Relaxed structures from a DFT study of these cases:
- an As dangling bond (backed by one Al, one Ga and one In) with added O near the interface of Al2O3 on As-terminated In0.5Ga0.5As(001)
- an As dangling bond (backed by one Al, one Ga and one In) near the interface of Al2O3 on As-terminated In0.5Ga0.5As(001)

They can include metastable forms and reference structures, such as a clean host or a free molecule. Learned potentials proposed many of the starting structures, and made any amorphous part.

A periodic cell (Al58As56Ga24H3In24O82, charge -1), relaxed in r2SCAN:
247
Lattice="11.849 0 0 0 11.7451 0 -0.5169 -0.4714 31.2563" pbc="T T T"
As 3.57 3.636 0.292
As 8.237 7.675 0.307
As 8.964 1.566 0.364
As 1.895 1.737 0.407
As 10.732 4.847 0.451
As 0.853 6.376 0.486
As 3.568 9.54 0.563
As 9.834 9.517 0.688
In 6.684 2.676 1.189
In 5.876 8.694 1.482
In 11.57 2.676 1.664
Ga 3.094 11.683 1.712
In 0.15 8.505 1.858
Ga 8.884 11.499 1.931
Ga 2.678 5.339 1.951
Ga 9.169 5.912 1.975
As 4.586 1.486 2.978
As 4.274 7.033 3.01
As 7.612 4.284 3.091
As 1.607 10.21 3.216
As 7.355 10.068 3.251
As 10.281 1.203 3.427
As 1.355 3.973 3.444
As 10.345 7.319 3.541
Ga 3.054 2.697 4.633
In 5.868 5.636 4.568
Ga 2.979 8.602 4.55
Ga 8.873 2.794 4.696
In 5.838 11.67 4.663
Ga 8.78 8.696 4.794
In -0.021 5.645 4.883
In 0.033 11.5 4.862
As 4.322 4.206 6.146
As 7.407 7.134 6.137
As 4.28 10.104 6.104
As 1.68 1.272 6.197
As 7.475 1.325 6.163
As 1.623 7.214 6.154
As 10.156 4.221 6.273
As 10.169 10.112 6.266
In 0 2.732 7.613
Ga 2.945 5.7 7.583
In 5.857 8.649 7.607
In 5.877 2.752 7.659
Ga 8.77 5.722 7.657
In -0.044 8.606 7.657
Ga 2.944 11.52 7.658
Ga 8.821 11.622 7.654
As 4.28 1.274 9.138
As 10.205 1.314 9.101
As 1.553 4.262 9.071
As 7.423 4.264 9.142
As 4.261 7.165 9.08
As 10.153 7.173 9.125
As 1.539 10.097 9.131
As 7.447 10.136 9.095
Ga 2.892 2.783 10.54
Ga 8.834 2.795 10.536
In -0.113 5.659 10.554
In 5.795 5.713 10.605
Ga 2.882 8.587 10.558
Ga 8.8 8.685 10.576
In -0.075 11.58 10.574
In 5.88 11.573 10.623
As 1.481 1.375 12.01
As 7.47 1.386 12.038
As 1.457 7.143 12.015
As 7.396 7.213 12.028
As 4.276 10.033 12.012
As 4.209 4.223 12.085
As 10.168 4.189 12.072
As 10.171 10.151 12.066
Ga 2.876 -0.174 13.311
Ga 8.739 5.695 13.417
Ga 8.851 -0.031 13.5
Ga 2.744 5.648 13.501
In -0.103 8.627 13.513
In -0.09 2.766 13.622
In 5.876 2.815 13.566
In 5.834 8.62 13.615
As 4.202 1.235 14.804
As 1.491 10.243 14.822
As 4.069 7.103 14.944
As 10.042 7.13 14.885
As 7.49 10.265 14.902
As 7.378 4.413 15.064
As 10.185 1.339 15.174
As 1.446 4.237 15.165
Ga 2.903 8.848 16.273
Ga 8.852 8.773 16.324
In 5.692 -0.214 16.37
Ga 2.828 2.502 16.421
Ga 8.743 2.934 16.484
In 11.574 5.772 16.509
In -0.041 -0.247 16.621
In 5.567 5.703 16.589
As 0.81 7.966 17.513
As 6.633 7.967 17.499
H 8.455 0.347 17.774
As 2.143 0.581 17.812
As 7.344 1.379 17.774
As 4.58 3.51 17.781
As 10.698 9.455 17.944
As 4.715 9.596 17.859
As 9.972 4.539 18.258
H 1.144 7.686 18.965
Al 2.981 3.961 19.421
O 9.6 -0.238 19.749
O 1.379 4.673 19.729
O 6.867 5.896 19.816
Al -0.205 3.78 19.876
Al 6.911 7.859 19.892
O -0.051 1.995 19.961
Al 8.616 5.722 19.999
Al 1.524 1.094 20.08
Al 7.434 1.768 20.201
O 6.928 9.635 20.174
O 4.507 0.386 20.305
O 8.749 7.503 20.404
Al 10.373 1.065 20.518
O 3.792 5.182 20.531
Al 8.312 10.691 20.519
O 9.097 2.349 20.556
O 2.703 2.518 20.633
Al 5.611 10.849 20.602
O 6.075 2.814 20.722
Al 4.464 1.997 20.758
O 7.107 0.187 20.948
Al 5.451 5.755 20.85
Al 2.102 5.861 21.004
O 5.431 7.53 21.028
O 1.046 -0.06 21.286
O 2.61 7.557 21.308
O 0.357 6.415 21.538
O 11.101 3.909 21.599
O 8.698 4.982 21.638
Al 9.794 8.276 21.671
O -0.358 8.937 21.774
Al 4.123 8.348 21.923
O 9.073 9.901 21.903
Al 9.289 3.345 22.049
O 4.712 10.059 21.982
Al 1.053 7.921 22.243
O 10.44 0.747 22.3
O 6.182 5.149 22.393
Al 0.567 10.447 22.366
O 4.359 2.695 22.482
Al 6.124 3.352 22.477
O 1.964 4.823 22.487
Al 0.154 5.041 22.626
O 7.75 2.59 22.699
Al 2.662 3.239 22.736
Al 7.854 5.913 22.949
O 1.915 9.46 22.924
O 9.238 7.195 23
Al 11.371 1.862 23.324
O 1.16 2.514 23.265
Al 9.647 10.887 23.258
O 4.078 7.722 23.621
Al 4.727 11.006 23.557
O 5.815 0.773 23.741
O 10.077 3.034 23.704
O 11.324 10.666 23.839
O 1.203 7.387 23.935
O 8.406 0.1 24.069
O 3.455 0.516 24.11
Al 7.364 1.543 24.088
O 7.015 7.121 24.149
O 6.04 3.155 24.325
O 11.341 5.293 24.3
O 8.216 4.879 24.44
Al 2.595 8.567 24.422
O 6.066 10.048 24.361
Al 4.558 1.937 24.47
O 8.964 9.5 24.528
O 3.152 3.287 24.598
Al 8.698 7.78 24.603
Al 5.34 7.183 24.727
O 3.7 9.974 24.793
O 0.007 1.282 24.906
Al 9.901 4.333 24.919
Al 7.628 10.507 24.983
Al 1.447 2.356 25.185
Al 6.592 4.58 25.194
O 5.031 5.487 25.24
Al 0.651 6.348 25.218
Al -0.228 -0.337 25.433
Al 2.919 -0.347 25.678
Al 3.467 4.654 25.729
O 2.232 5.841 25.844
O 7.722 1.671 25.919
O 9.371 7.066 25.996
Al 5.241 9.834 25.972
O 1.229 10.624 26.028
O 2.377 1.255 26.244
O 0.795 3.582 26.208
O 2.377 8.313 26.175
O 4.864 1.975 26.293
O 5.286 8.068 26.265
O 10.25 0.154 26.481
O 9.737 3.496 26.462
Al 9.379 1.712 26.635
O 0.126 7.312 26.618
O 7.015 10.215 26.601
O 4.346 11.108 26.835
O 6.674 4.078 26.861
Al 6.422 2.301 26.987
Al 0.923 9.076 26.982
Al 10.241 7.808 27.321
O 3.409 3.901 27.355
Al 2.113 6.914 27.416
O 10.997 9.462 27.35
Al 3.365 2.07 27.493
Al 0.97 3.72 27.927
Al 5.105 7.617 28.001
Al 10.534 11.033 28.075
O 3.755 6.485 28.175
Al 9.586 3.721 28.336
O 1.317 5.537 28.338
O 8.469 8.453 28.3
Al 7.612 10.011 28.253
O 9.194 1.978 28.374
Al 6.643 4.875 28.445
O 1.767 2.199 28.491
O 6.512 6.632 28.464
O 1.68 8.434 28.508
Al 4.632 11.263 28.608
O 6.726 2.095 28.71
O 11.241 4.077 28.737
O 4.568 9.153 28.69
O 8.894 11.146 28.655
O 0.055 -0.137 28.842
O 8.364 4.932 28.818
O 10.288 6.762 28.796
O 4.317 1.376 28.859
Al 3.585 4.853 28.891
O 6.419 11.161 29.014
Al 8.39 6.851 29.133
O 2.826 11.088 29.078
Al 1.505 0.616 29.322
Al 7.899 0.803 29.305
O 5.243 4.221 29.302
Al -0.187 5.739 29.358
Al 2.904 9.333 29.441
Al 5.332 2.461 29.895
O 2.593 4.249 30.158
H 9.546 9.472 30.516

A periodic cell (Al58As56Ga24H3In24O82, net moment 1 μB), relaxed in r2SCAN:
247
Lattice="11.849 0 0 0 11.7451 0 -0.5169 -0.4714 31.2563" pbc="T T T"
O 5.112 3.295 0.048
As 8.244 1.817 0.347
As 8.243 7.724 0.283
As 1.962 1.605 0.44
As 10.722 4.753 0.429
As 0.804 6.361 0.48
As 3.551 9.407 0.551
As 9.803 9.612 0.652
In 5.894 8.729 1.487
In -0.021 2.758 1.744
Ga 2.961 11.507 1.699
In 6.159 2.555 1.794
Ga 8.732 11.632 1.8
Ga 2.852 5.581 1.886
Ga 9.14 5.884 1.909
In 0.052 8.498 1.885
As 7.545 4.351 3.149
As 4.35 7.15 3.115
As 4.357 1.248 3.197
As 10.257 1.257 3.24
As 7.384 10.102 3.227
As 1.545 10.136 3.265
As 1.558 4.119 3.377
As 10.291 7.253 3.531
Ga 8.869 2.803 4.636
Ga 2.957 8.61 4.635
Ga 2.996 2.704 4.737
In 5.862 5.685 4.681
In 0.017 5.638 4.849
Ga 8.784 8.704 4.781
In -0.06 11.545 4.778
In 5.87 11.574 4.774
As 7.502 1.338 6.149
As 1.591 1.261 6.194
As 4.314 4.202 6.192
As 10.176 4.204 6.216
As 1.606 7.199 6.189
As 7.42 7.182 6.179
As 4.259 10.076 6.182
As 10.165 10.126 6.244
In -0.037 2.733 7.645
Ga 2.925 5.689 7.624
Ga 8.793 5.716 7.637
In 5.894 2.744 7.675
In -0.056 8.623 7.663
In 5.848 8.637 7.684
Ga 2.91 11.536 7.672
Ga 8.82 11.621 7.656
As 4.269 1.277 9.132
As 10.187 1.304 9.119
As 1.53 4.253 9.09
As 7.44 4.268 9.133
As 4.244 7.143 9.114
As 10.153 7.172 9.117
As 1.524 10.102 9.141
As 7.445 10.152 9.111
Ga 8.823 2.792 10.55
Ga 2.883 2.778 10.55
In -0.125 5.664 10.571
In 5.801 5.695 10.619
Ga 2.87 8.587 10.575
Ga 8.793 8.681 10.581
In -0.086 11.576 10.595
In 5.863 11.576 10.636
As 1.476 1.371 12.016
As 7.454 1.388 12.044
As 1.447 7.145 12.025
As 7.391 7.21 12.029
As 4.267 10.028 12.019
As 4.204 4.213 12.088
As 10.159 4.187 12.076
As 10.16 10.142 12.071
Ga 2.867 -0.18 13.32
Ga 8.731 5.692 13.423
Ga 8.837 -0.037 13.502
Ga 2.74 5.645 13.503
In -0.114 8.624 13.528
In -0.095 2.763 13.628
In 5.866 2.811 13.581
In 5.827 8.613 13.622
As 4.192 1.23 14.808
As 1.482 10.24 14.828
As 4.062 7.097 14.946
As 10.031 7.126 14.89
As 7.479 10.261 14.904
As 7.37 4.411 15.065
As 10.179 1.33 15.168
As 1.442 4.234 15.163
Ga 2.894 8.842 16.276
Ga 8.844 8.771 16.328
In 5.68 -0.219 16.374
Ga 2.82 2.5 16.422
Ga 8.74 2.929 16.477
In 11.571 5.768 16.507
In -0.05 -0.252 16.627
In 5.56 5.697 16.593
As 0.803 7.96 17.512
As 6.624 7.964 17.494
H 8.448 0.339 17.759
As 2.141 0.577 17.808
As 7.339 1.374 17.763
As 4.579 3.501 17.779
As 10.691 9.449 17.948
As 4.705 9.591 17.862
As 9.974 4.523 18.242
H 1.142 7.679 18.962
Al 2.981 3.96 19.416
O 9.593 -0.248 19.731
O 1.378 4.67 19.724
O 6.863 5.891 19.806
Al -0.202 3.766 19.864
Al 6.909 7.853 19.885
O -0.045 1.98 19.957
Al 8.614 5.714 19.973
Al 1.533 1.085 20.08
Al 7.438 1.76 20.189
O 6.923 9.627 20.165
O 4.5 0.384 20.296
O 8.749 7.493 20.388
Al 10.375 1.048 20.498
O 9.106 2.334 20.54
O 3.792 5.176 20.532
Al 8.307 10.682 20.506
O 2.704 2.519 20.64
Al 5.603 10.842 20.584
Al 4.468 1.995 20.744
O 6.078 2.811 20.708
Al 5.451 5.751 20.846
O 7.102 0.18 20.934
Al 2.099 5.854 21.003
O 5.432 7.524 21.03
O 1.068 -0.071 21.287
O 2.606 7.548 21.315
O 0.354 6.409 21.546
O 11.105 3.9 21.585
O 8.706 4.969 21.607
Al 9.8 8.267 21.65
O -0.353 8.928 21.774
Al 4.12 8.343 21.919
O 9.076 9.887 21.883
Al 9.301 3.335 22.027
O 4.705 10.056 21.969
O 10.453 0.716 22.28
Al 1.05 7.908 22.259
O 6.196 5.145 22.388
Al 0.579 10.436 22.36
O 4.366 2.687 22.477
Al 6.136 3.345 22.458
O 1.961 4.81 22.483
Al 0.154 5.026 22.619
O 7.76 2.578 22.675
Al 2.66 3.225 22.709
Al 7.88 5.905 22.919
O 1.916 9.444 22.931
O 9.241 7.186 22.982
Al 9.667 10.87 23.231
Al 11.38 1.83 23.31
O 1.168 2.485 23.252
Al 4.727 11.005 23.539
O 4.079 7.719 23.62
O 5.819 0.769 23.724
O 10.089 3.005 23.682
O 11.336 10.654 23.836
O 8.416 0.075 24.037
O 1.195 7.38 23.962
O 3.456 0.519 24.104
Al 7.383 1.52 24.051
O 7.03 7.076 24.178
O 6.052 3.16 24.304
O 11.352 5.27 24.298
O 6.072 10.04 24.336
Al 4.563 1.945 24.431
O 8.252 4.866 24.397
Al 2.598 8.563 24.426
O 8.98 9.474 24.508
O 3.146 3.282 24.59
Al 8.726 7.753 24.6
Al 5.341 7.181 24.722
O 3.705 9.973 24.783
O 0.007 1.268 24.906
Al 9.915 4.301 24.897
Al 7.643 10.482 24.946
Al 6.605 4.62 25.119
Al 1.46 2.34 25.16
O 5.02 5.486 25.227
Al 0.657 6.316 25.233
Al -0.221 -0.354 25.431
Al 2.927 -0.346 25.667
Al 3.478 4.634 25.739
O 7.742 1.659 25.877
O 2.231 5.812 25.88
Al 5.256 9.837 25.946
O 9.444 7.057 25.982
O 1.244 10.617 26.029
O 0.793 3.568 26.18
O 2.386 8.303 26.182
O 2.37 1.248 26.256
O 4.859 1.998 26.257
O 5.291 8.078 26.254
O 9.745 3.468 26.445
O 10.243 0.123 26.48
Al 9.383 1.689 26.625
O 7.048 10.202 26.571
O 0.186 7.212 26.713
O 6.73 4.113 26.781
O 4.361 11.107 26.813
Al 6.436 2.346 26.882
Al 0.965 9.082 27.006
Al 10.278 7.789 27.333
O 3.399 3.891 27.377
Al 2.126 6.892 27.424
O 11.037 9.44 27.35
Al 3.382 2.066 27.475
Al 0.97 3.677 27.887
Al 5.117 7.632 27.988
Al 10.548 11.02 28.075
O 3.781 6.492 28.162
Al 7.65 10.005 28.22
Al 9.581 3.716 28.305
O 8.525 8.456 28.273
O 9.191 1.966 28.374
Al 6.662 4.918 28.352
O 6.546 6.671 28.434
O 1.79 2.219 28.531
O 1.487 5.415 28.502
O 1.703 8.409 28.526
O 6.726 2.106 28.598
Al 4.641 11.241 28.58
O 11.248 4.105 28.668
O 4.587 9.165 28.693
O 8.914 11.145 28.712
O 0.078 -0.125 28.804
O 4.33 1.35 28.826
O 8.375 4.946 28.785
O 10.314 6.759 28.82
Al 3.55 4.879 28.933
O 6.439 11.155 28.95
Al 8.409 6.858 29.115
O 2.842 11.07 29.082
O 5.281 4.222 29.171
Al 1.525 0.604 29.338
Al 7.827 0.792 29.25
Al -0.167 5.722 29.359
Al 2.925 9.318 29.451
Al 5.37 2.476 29.749
H 9.626 9.429 30.467
As 2.925 3.735 31.173

A periodic cell (Al58As56Ga24H3In24O82, net moment 1 μB), relaxed in r2SCAN:
247
Lattice="11.849 0 0 0 11.7451 0 -0.5169 -0.4714 31.2563" pbc="T T T"
As 10.426 4.512 0.349
As 8.216 7.657 0.258
As 8.392 1.606 0.445
As 0.614 5.934 0.441
As 1.803 1.762 0.494
As 3.533 9.525 0.569
As 9.859 9.442 0.676
As 4.326 5.267 1.031
Ga 2.212 4.146 1.347
In 6.041 2.751 1.353
In 5.89 8.719 1.389
In 11.373 2.466 1.71
Ga 2.937 11.628 1.704
In 0.129 8.211 1.831
Ga 9.014 5.758 1.888
Ga 8.697 11.364 1.859
As 4.403 7.038 2.882
As 4.411 1.337 3.067
As 7.478 4.169 3.083
As 1.494 10.052 3.145
As 7.28 9.961 3.244
As 10.075 0.989 3.368
As 1.162 3.747 3.461
As 10.216 7.147 3.465
Ga 2.875 8.517 4.508
Ga 8.756 2.673 4.647
In 5.827 5.581 4.553
Ga 2.907 2.581 4.668
In 5.794 11.558 4.684
In 11.757 5.559 4.829
Ga 8.713 8.576 4.76
In -0.067 11.351 4.793
As 4.224 4.144 6.084
As 1.552 7.114 6.107
As 7.344 7.051 6.137
As 4.205 9.985 6.068
As 1.559 1.123 6.174
As 7.402 1.241 6.163
As 10.088 4.099 6.198
As 10.088 10.001 6.233
In -0.085 2.63 7.591
In 5.781 2.695 7.623
Ga 2.872 5.612 7.562
Ga 8.715 5.606 7.619
In -0.107 8.512 7.635
In 5.787 8.56 7.606
Ga 2.859 11.403 7.641
Ga 8.755 11.524 7.64
As 1.479 4.17 9.032
As 4.206 1.186 9.088
As 10.137 1.217 9.081
As 7.355 4.176 9.108
As 4.188 7.074 9.059
As 10.092 7.07 9.086
As 1.47 9.995 9.117
As 7.378 10.053 9.076
Ga 2.831 2.702 10.51
Ga 8.77 2.713 10.512
In -0.163 5.58 10.536
Ga 8.744 8.598 10.548
In 5.744 5.639 10.586
Ga 2.827 8.502 10.553
In -0.127 11.503 10.563
In 5.818 11.51 10.599
As 1.431 1.305 11.988
As 7.411 1.317 12.015
As 10.113 4.111 12.039
As 1.405 7.065 12
As 7.344 7.143 12.005
As 4.222 9.967 11.986
As 10.114 10.071 12.035
As 4.158 4.144 12.052
Ga 2.837 11.514 13.299
Ga 8.7 5.63 13.391
Ga 8.804 -0.096 13.475
Ga 2.707 5.577 13.484
In -0.147 8.568 13.494
In -0.132 2.708 13.605
In 5.835 2.759 13.553
In 5.793 8.57 13.596
As 4.166 1.184 14.791
As 1.443 10.192 14.798
As 4.031 7.049 14.916
As 9.997 7.073 14.857
As 7.445 10.218 14.885
As 7.343 4.363 15.043
As 1.408 4.178 15.146
As 10.144 1.28 15.15
Ga 2.871 8.806 16.241
Ga 8.811 8.721 16.297
Ga 2.804 2.457 16.418
In 5.657 11.491 16.369
Ga 8.712 2.887 16.467
In 11.545 5.734 16.483
In 5.545 5.677 16.569
In -0.071 11.456 16.611
As 0.774 7.929 17.487
As 6.601 7.943 17.491
H 8.426 0.313 17.782
As 2.118 0.533 17.797
As 7.317 1.349 17.782
As 4.561 3.501 17.758
As 4.665 9.554 17.837
As 10.655 9.411 17.913
As 9.965 4.53 18.259
H 1.104 7.643 18.939
Al 2.999 4.003 19.416
O 9.641 -0.197 19.742
O 1.399 4.721 19.741
O 6.882 5.937 19.828
Al -0.181 3.82 19.878
Al 6.926 7.902 19.886
O -0.02 2.036 19.957
Al 8.633 5.758 19.991
Al 1.553 1.127 20.061
O 6.947 9.688 20.149
Al 7.454 1.8 20.207
O 4.561 0.427 20.308
O 8.767 7.543 20.399
Al 10.404 1.11 20.512
O 3.816 5.225 20.528
Al 8.351 10.727 20.501
O 9.118 2.382 20.563
O 2.736 2.54 20.564
Al 5.663 10.905 20.645
O 6.095 2.849 20.732
Al 4.478 2.041 20.754
Al 5.469 5.809 20.862
O 7.16 0.224 20.983
Al 2.128 5.906 21.008
O 5.455 7.585 21.043
O 1.099 -0.006 21.298
O 2.637 7.598 21.329
O 11.137 3.939 21.611
O 8.731 5.022 21.633
O 0.379 6.461 21.558
Al 9.832 8.316 21.655
O -0.318 8.984 21.776
Al 4.146 8.405 21.936
O 9.11 9.939 21.888
O 4.74 10.118 22.005
Al 9.32 3.384 22.051
O 10.49 0.792 22.298
Al 1.082 7.963 22.264
O 6.211 5.201 22.404
Al 0.612 10.492 22.36
O 4.365 2.758 22.486
Al 6.146 3.401 22.478
O 1.996 4.886 22.507
Al 0.18 5.082 22.636
O 7.777 2.648 22.707
Al 2.707 3.332 22.825
Al 7.896 5.961 22.941
O 1.957 9.506 22.932
O 9.279 7.237 22.991
Al 9.696 10.938 23.231
Al 11.422 1.908 23.328
O 1.212 2.574 23.306
O 4.112 7.788 23.641
Al 4.744 11.078 23.573
O 5.835 0.842 23.749
O 10.112 3.065 23.711
O 11.367 10.71 23.836
O 8.448 0.144 24.046
O 1.221 7.451 23.97
Al 7.407 1.581 24.073
O 3.476 0.603 24.169
O 7.063 7.163 24.167
O 6.062 3.222 24.331
O 11.38 5.325 24.319
O 8.262 4.93 24.437
Al 2.631 8.634 24.435
O 6.105 10.126 24.358
Al 4.599 2.011 24.497
O 9.014 9.543 24.513
Al 8.758 7.822 24.598
O 3.201 3.36 24.661
Al 5.384 7.254 24.737
O 3.734 10.051 24.811
O 0.053 1.322 24.92
Al 9.933 4.365 24.924
Al 7.683 10.551 24.962
Al 1.495 2.387 25.219
Al 6.628 4.658 25.174
Al 0.681 6.388 25.237
O 5.067 5.564 25.269
Al -0.191 -0.302 25.429
Al 2.957 -0.274 25.726
Al 3.526 4.724 25.813
O 7.769 1.709 25.904
O 2.248 5.872 25.884
O 9.469 7.126 25.984
Al 5.298 9.919 25.965
O 1.272 10.683 26.045
O 0.841 3.615 26.232
O 2.413 8.369 26.184
O 2.405 1.32 26.347
O 4.897 2.057 26.322
O 5.351 8.165 26.263
O 10.277 0.177 26.48
O 9.766 3.523 26.468
Al 9.426 1.746 26.628
O 7.09 10.288 26.59
O 0.207 7.296 26.707
O 6.726 4.139 26.838
Al 6.481 2.369 26.949
O 4.397 11.168 26.855
Al 0.989 9.139 27.007
Al 10.298 7.858 27.338
Al 2.154 6.962 27.422
O 11.069 9.506 27.374
Al 3.432 2.165 27.548
O 3.462 4 27.464
Al 1.031 3.772 27.929
Al 5.16 7.715 27.987
O 3.829 6.582 28.077
Al 10.611 11.096 28.082
Al 7.692 10.059 28.234
O 8.528 8.492 28.272
O 9.254 1.99 28.385
Al 9.616 3.749 28.353
Al 6.675 4.94 28.412
O 6.547 6.695 28.449
O 1.499 5.517 28.497
O 1.731 8.482 28.528
O 1.885 2.36 28.645
Al 4.684 11.287 28.624
O 6.807 2.131 28.668
O 11.281 4.155 28.668
O 4.612 9.236 28.72
O 8.982 11.168 28.724
O 0.134 -0.008 28.796
O 8.4 4.994 28.774
O 10.337 6.819 28.817
O 4.381 1.411 28.885
Al 3.655 5.073 29.01
O 6.492 11.205 28.986
Al 8.424 6.891 29.103
O 2.873 11.158 29.135
Al 7.948 0.825 29.284
O 5.312 4.218 29.282
Al -0.144 5.777 29.333
Al 1.563 0.715 29.393
Al 2.938 9.391 29.467
Al 5.455 2.476 29.819
H 9.552 9.401 30.5
O 3.332 5.426 30.677

A periodic cell (Al58As56Ga24H3In24O82, charge -1), relaxed in r2SCAN:
247
Lattice="11.849 0 0 0 11.7451 0 -0.5169 -0.4714 31.2563" pbc="T T T"
O 5.148 3.348 0.026
As 0.99 0.624 0.26
As 8.255 7.675 0.294
As 8.318 1.812 0.389
As 10.738 4.692 0.407
As 0.793 6.328 0.459
As 3.623 9.323 0.592
As 9.821 9.579 0.665
In 5.959 8.691 1.527
In 0.076 2.655 1.616
Ga 2.778 11.407 1.602
In 6.153 2.518 1.738
Ga 2.916 5.614 1.829
Ga 8.819 11.624 1.822
Ga 9.142 5.823 1.884
In 0.051 8.452 1.876
As 4.25 1.216 3.042
As 7.537 4.294 3.142
As 4.379 7.137 3.155
As 7.419 10.106 3.233
As 10.297 1.286 3.256
As 1.591 4.084 3.272
As 1.542 10.037 3.305
As 10.279 7.199 3.518
Ga 8.857 2.754 4.633
Ga 2.985 2.671 4.668
In 5.868 5.629 4.676
Ga 2.96 8.554 4.664
In 5.787 11.566 4.662
In 0.021 5.558 4.772
Ga 8.785 8.666 4.771
In -0.068 11.508 4.752
As 7.442 1.288 6.106
As 1.592 1.232 6.164
As 4.297 4.15 6.172
As 10.172 4.173 6.198
As 1.585 7.118 6.171
As 7.418 7.146 6.173
As 4.257 10.063 6.169
As 10.163 10.09 6.236
In -0.042 2.697 7.612
Ga 2.913 5.637 7.607
Ga 8.799 5.688 7.619
In -0.057 8.574 7.632
Ga 8.786 11.585 7.614
In 5.88 2.706 7.654
In 5.846 8.614 7.657
Ga 2.906 11.518 7.65
As 4.26 1.25 9.131
As 10.164 1.273 9.083
As 1.519 4.21 9.083
As 7.433 4.236 9.111
As 4.234 7.116 9.088
As 10.15 7.145 9.113
As 1.517 10.069 9.115
As 7.436 10.12 9.104
Ga 2.873 2.748 10.543
Ga 8.816 2.764 10.527
In -0.128 5.634 10.557
In 5.796 5.672 10.589
Ga 2.864 8.561 10.553
Ga 8.789 8.655 10.567
In -0.101 11.548 10.555
In 5.857 11.549 10.624
As 1.459 1.338 12
As 7.45 1.364 12.035
As 1.444 7.119 12.014
As 7.382 7.184 12.016
As 4.257 10.005 12.009
As 4.199 4.195 12.073
As 10.15 4.161 12.065
As 10.155 10.123 12.058
Ga 2.857 -0.2 13.308
Ga 8.725 5.671 13.41
Ga 8.835 -0.057 13.492
Ga 2.738 5.624 13.493
In -0.117 8.606 13.508
In -0.103 2.739 13.613
In 5.861 2.794 13.565
In 5.822 8.592 13.607
As 4.184 1.217 14.796
As 1.476 10.22 14.82
As 4.059 7.078 14.941
As 10.025 7.112 14.877
As 7.474 10.241 14.895
As 7.363 4.394 15.059
As 10.173 1.314 15.167
As 1.435 4.213 15.154
Ga 2.892 8.827 16.266
Ga 8.837 8.754 16.322
In 5.674 -0.233 16.359
Ga 2.815 2.482 16.418
Ga 8.731 2.915 16.474
In 11.564 5.755 16.492
In 5.561 5.689 16.592
In -0.049 11.479 16.621
As 0.799 7.944 17.508
As 6.617 7.961 17.504
H 8.435 0.326 17.757
As 2.141 0.559 17.807
As 7.327 1.362 17.76
As 4.561 3.5 17.784
As 10.687 9.435 17.941
As 4.694 9.585 17.852
As 9.959 4.534 18.239
H 1.132 7.662 18.96
Al 2.971 3.984 19.421
O 9.589 -0.233 19.73
O 1.367 4.694 19.718
Al -0.204 3.773 19.846
O 6.848 5.922 19.821
O -0.04 1.985 19.938
Al 6.891 7.875 19.903
Al 8.603 5.742 19.976
Al 1.536 1.084 20.078
Al 7.43 1.774 20.185
O 6.912 9.648 20.175
O 4.502 0.398 20.298
O 8.739 7.519 20.399
Al 10.368 1.074 20.486
O 9.097 2.36 20.51
O 3.779 5.208 20.529
Al 8.303 10.701 20.51
O 2.7 2.533 20.628
Al 5.599 10.859 20.611
Al 4.467 2.017 20.727
O 6.075 2.835 20.689
O 7.1 0.198 20.943
Al 5.435 5.783 20.862
Al 2.084 5.889 21.004
O 5.415 7.552 21.062
O 1.086 -0.079 21.285
O 2.591 7.567 21.372
O 0.337 6.436 21.546
O 11.102 3.897 21.565
O 8.703 4.995 21.607
Al 9.799 8.287 21.664
O -0.358 8.936 21.831
O 9.08 9.914 21.886
Al 9.287 3.35 22.007
Al 4.102 8.356 21.987
O 4.694 10.073 21.991
O 10.45 0.775 22.264
Al 6.139 3.366 22.445
O 6.193 5.166 22.388
Al 1.036 7.895 22.355
Al 0.587 10.445 22.377
O 4.375 2.713 22.461
O 1.936 4.813 22.462
O 7.751 2.581 22.644
Al 0.131 5.042 22.589
Al 2.674 3.252 22.714
Al 7.874 5.937 22.924
O 9.24 7.208 22.989
O 1.875 9.436 23.016
Al 9.664 10.9 23.237
Al 11.366 1.885 23.309
O 1.19 2.478 23.262
Al 4.742 11.022 23.556
O 5.834 0.791 23.744
O 10.051 3.033 23.656
O 4.056 7.745 23.685
O 11.345 10.769 23.825
O 8.424 0.106 24.042
O 1.194 7.309 24.036
O 3.483 0.561 24.072
Al 7.392 1.554 24.057
O 7.033 7.117 24.181
O 6.078 3.178 24.292
O 11.363 5.223 24.263
Al 4.583 1.987 24.437
O 8.257 4.89 24.387
O 6.081 10.064 24.352
Al 2.527 8.589 24.538
O 8.984 9.505 24.513
O 3.18 3.357 24.574
Al 8.732 7.781 24.611
Al 5.344 7.203 24.754
O 3.704 10.006 24.81
Al 9.91 4.318 24.884
O -0.072 1.444 24.977
Al 7.648 10.517 24.968
Al 6.64 4.622 25.132
Al 1.458 2.458 25.154
O 5.088 5.499 25.265
Al 0.778 6.08 25.272
Al -0.195 -0.228 25.402
Al 2.953 -0.251 25.622
Al 3.546 4.663 25.79
O 7.762 1.67 25.892
O 2.449 5.973 25.88
O 1.296 10.805 25.932
O 9.449 7.039 25.971
Al 5.251 9.885 25.966
O 0.903 3.795 26.139
O 2.401 1.367 26.195
O 4.874 2.074 26.267
O 5.271 8.124 26.266
O 2.167 8.498 26.292
O 9.786 3.473 26.428
O 10.252 0.102 26.478
Al 9.414 1.697 26.631
O 7.036 10.277 26.592
O 6.792 4.11 26.779
O 0.227 6.777 26.795
O 4.356 11.183 26.816
Al 6.463 2.36 26.911
Al 10.543 7.591 27.199
O 11.076 9.299 27.228
Al 1.072 9.612 27.329
O 3.328 3.912 27.429
Al 2.068 7.032 27.436
Al 3.37 2.094 27.492
Al 1.068 3.742 27.896
Al 5.158 7.671 28.004
Al 10.537 10.856 27.983
O 3.767 6.61 28.196
Al 9.627 3.755 28.302
Al 6.699 4.93 28.345
Al 7.611 10.085 28.265
O 9.239 1.999 28.377
O 6.559 6.667 28.397
O 8.347 8.548 28.427
O 0.376 11.164 28.368
O 1.703 2.135 28.503
O 6.76 2.172 28.637
O 11.301 4.152 28.616
O 1.571 5.442 28.581
O 1.71 8.501 28.639
Al 4.667 11.297 28.588
O 4.665 9.229 28.699
O 8.965 11.182 28.703
O 4.337 1.401 28.819
O 8.413 4.976 28.766
O 10.315 6.813 28.804
Al 3.522 5.005 28.981
O 6.457 11.274 28.967
O 5.273 4.278 29.112
Al 8.41 6.922 29.092
O 2.906 11.069 29.129
Al 1.477 0.493 29.327
Al 7.885 0.856 29.283
Al -0.139 5.766 29.327
Al 3.031 9.308 29.539
Al 5.352 2.564 29.718
H 9.63 9.395 30.48
As 2.931 3.828 31.119
